Simulation summary

r2SCAN+rVV10 gives Zn_5 on hydroxylated monoclinic HfO2(-111) (2.3 terminal, 2.3 bridging OH per nm²) (non-reacted adsorption configuration) (remark: this method missed its lab check; the flat form isn't level) an E_upright/heaped − E_flat of -0.56 eV.

rev-vdW-DF2 gives crystalline Ti(C12H23P)2Cl4 (C12H23P SMILES: C1CCC(PC2CCCCC2)CC1) (molecular crystal in the P21/c structure, primitive cell of 2 formula units) (remark: this method missed its lab check on differences between like compounds; probably too high, as the crystal has no thermal expansion or disorder) a molar sublimation entropy Δ_subS_m(298 K, 1 bar) of 300 J/(mol K).

LDA on r2SCAN+rVV10 geometries gives a free-standing (-111) slab of monoclinic (P21/c) HfO2 with 6 cation layers (1 substitutional Be (Hf site, second cation layer) and 1 V_O per 44 Å² supercell, clean slab) (remark: the same calculation in r2SCAN+rVV10 missed its lab check; includes a move of the O vacancy to the surface) a Be dopant segregation energy referenced to the mid-film position, negative for favorable segregation of -0.731 eV per Be.

RPBE on rescaled PBEsol geometries predicts that a freestanding [2-1-10]-oriented nanowire, 1.52 nm in diameter, of Co [P63/mmc, No. 194] (43 atoms per unit cell) (remark: a lower magnetic state may have been missed) has a maximum magnetic moment per atomic site of 1.83 μB, a minimum local magnetic moment (negative if antiparallel to the largest) of 1.60 μB and a signed sum of atomic magnetic moments in the 43-atom cell of 73.67 μB.

HISS gives interstitial H near the SiO2/Si0.75Ge0.25(001) interface, with the Si0.75Ge0.25 strained to Si (distance to interface 2 = 1.0 Å, in a-SiO2, CN(O) = 1 at q = +1, CN(Si) = 1 at q = -1) (remark: one site in one model; its rebonding leaves an atom further out short of a bond; the same calculation in HSE06 missed its lab check) an effective Hubbard correlation energy U of the defect at charge 0 of 0.17 eV.

LDA on PBEsol geometries gives randomly placed Al vacancies in CoAl [Pm-3m] (2.8 per 100 lattice sites, or 6% of the Al sites, begun with parallel moments) an average magnitude of the atomic magnetic moments of 0.00 μB and a largest absolute magnetic moment on any atom of 0.16 μB.

DFT-HSE06 predicts that the Ga_{Si}–Au_{Si} pair in Si (charge +1, spin 1/2, about Cs symmetry, nucleus: Si with 4 Si at 2.36 Å, 3.78 Å from the atom with the most spin) (remark: the isotropic part lacks core polarization) has a ²⁹Si isotropic hyperfine coupling constant of -9.52 MHz and an anisotropic ²⁹Si hyperfine constant b (A∥ = a + 2b) of -3.14 MHz.

LAK on r2SCAN geometries gives an O atom (bonded to 1 In and 2 Ga; 2.58 Å from the defect) at an O vacancy (charge +2; the missing O was bonded to 2 In and 1 Ga; nearest metals In at 2.2 Å, In at 2.3 Å, Ga at 2.8 Å, Ga at 3.3 Å and Ga at 3.5 Å) in amorphous In-Ga oxide (In:Ga = 1:2) (remark: such values missed their lab check; a learned potential made the glass; includes a lasting rearrangement of the glass) a ¹⁷O quadrupolar coupling constant C_Q of 5.76 MHz.

RPBE on r2SCAN geometries predicts that a Cd_{Nb} center in NbN (niobium nitride) [P-6m2, No. 187] (Δμi ≤ 0 and vacancy E_f ≥ 0 as the only bounds on the rich limits, no limits from other compounds) (remark: not checked against measurements; a structure wasn't relaxed in its final electronic state) has a heat of solution of bulk cadmium at the Nb-rich limit of 5.07 eV and a heat of solution of bulk cadmium at the N-rich limit of 3.16 eV.

r2SCAN ΔSCF on r2SCAN+rVV10 geometries predicts that an O atom (in CH3AlClO3; bonded to C and O; accepting an H bond from O) of the adsorbed product of the step O-AlMeCl* + O3 → O-AlCl(OOOMe)* (earlier: AlMe2Cl monomer binds at O-H and loses Me as CH4) on hydroxylated α-Al2O3(0001), with 15.3 bridging OH per nm² (coverage 0.73 per nm²) (remark: its lab check passed, but had no case like this; the product may have lower forms; less sure, as electrons probably drifted into a level that the hole pulls down) has an EB(O 1s) (adsorbate-free surface E_vac = 0, calibrated to one experimental line) of 537.43 eV, an oxygen 1s core-electron binding energy shift (ΔCEBE) from the same level in the substrate of 3.19 eV and an O 1s final-state shift vs. the substrate line of 0.01 eV.

harmonic transition-state theory on optB88-vdW//rev-vdW-DF2 gives the reaction NiCpN* → NiN* + (Cp)* on Al-terminated Ni2Al3(10-11) (remark: the same calculation in rev-vdW-DF2 missed its lab check on barriers; the surface itself rearranges; only an estimate, as no saddle converged; further bonds break past the saddle) a log₁₀ of the forward rate constant kf (s⁻¹) at 200 °C of 3.1, a log₁₀ of the forward rate constant kf (s⁻¹) at 300 °C of 4.9, a log₁₀ of the forward rate constant kf (s⁻¹) at 400 °C of 6.1 and a base-10 logarithm of the per-site reverse rate constant in s⁻¹ at 300 °C and unit coverages of 10.5.

DFT-r2SCAN gives an In atom (bonded to 5 O; 2.87 Å from the defect) at interstitial H (charge +1; as a hydroxyl; nearest metals Zn at 2.4 Å, Ga at 2.5 Å, In at 2.6 Å, In at 2.8 Å and In at 2.9 Å) in amorphous In-Ga-Zn-O (In:Ga:Zn = 4:1:1) (remark: such values missed their lab check, which had only other elements; a learned potential made the glass) a ¹¹⁵In NMR quadrupolar coupling parameter C_Q of 104 MHz and a quadrupole asymmetry parameter η of 0.66.

G0W0@ωB97X-D3(BJ)//ωB97X-D3(BJ) gives gaseous Fe(chd)(CO)2 (name: dicarbonyl(1,3-cyclohexadiene)iron) (remark: not checked against measurements; a ground state's spin is unsure) a vertical ionization energy from occupied level 7 (counted from the HOMO, degenerate levels as one) of 11.9 eV, a vertical ionization energy from occupied level 8 (counted from the HOMO, degenerate levels as one) of 12.7 eV, a vertical ionization energy from occupied level 9 (counted from the HOMO, degenerate levels as one) of 13.8 eV, a vertical ionization energy from occupied level 10 (counted from the HOMO, degenerate levels as one) of 14.3 eV, a vertical ionization energy from occupied level 11 (counted from the HOMO, degenerate levels as one) of 14.4 eV and a vertical ionization energy from occupied level 12 (counted from the HOMO, degenerate levels as one) of 14.9 eV.

HSE06 on r2SCAN geometries gives an In atom (neighbours O at 2.05, 2.10, 2.15 and 2.20 Å; H at 2.01 Å; nearest metal Zn at 2.97 Å; 2.01 Å from the defect) at an O vacancy holding one H (charge 0; as H on metal; the missing O was bonded to 1 In and 2 Zn; nearest metals Zn at 1.5 Å, Zn at 2.2 Å, In at 2.3 Å, Ga at 3.0 Å and Zn at 3.4 Å) in low-density amorphous InGaZnO4 (5.53 g/cm³) (remark: a learned potential made the glass; it may ionize in a larger cell; this form is never the stable one in HSE06) a Ns↑ − Ns↓ in the atom's PAW sphere of 0.023 electrons, a p-electron spin moment of the atom within its PAW sphere of 0.024 electrons and a d-projected spin population within the atomic PAW sphere of 0.008 electrons.

PBEsol + Landauer transport predicts that Sc at the Σ3 (112)[1-10] symmetric tilt grain boundary (coherent twin) in bcc Mo (substituting for Mo, 8.22 solute atoms per nm²) (remark: the same calculation in r2SCAN missed its lab check on pure metals' clean boundaries; the solute hardly binds there; the solute's site lies off the boundary plane; the solute changed the boundary's structure; may not be converged) has a solute-induced increase in specific grain boundary resistance of 0.372 fΩ m², a specific resistance (resistance × area) of 1.02 fΩ m², a mean electron reflectivity of 55.9 % and an area-normalized Landauer conductance of 0.5475 ×10¹⁵ S/m².

r2SCAN on r2SCAN+rVV10 geometries gives the reaction Si-O + H2 → Si-H + H-O of one molecule with one Si-O bond in low-density amorphous SiO2 (for one 1.63 Å Si–O bond chosen for its low-energy transition state, attacked Si coordinated by 4 O, leaving O by 2 Si, Si–O–Si angle 125°) (remark: the same calculation in r2SCAN+rVV10 missed its lab check on reaction energies; the glass is a bond-switching model) an energy change on reaction, starting from the free gas and the gas-free glass (negative when favoured) of 0.97 eV.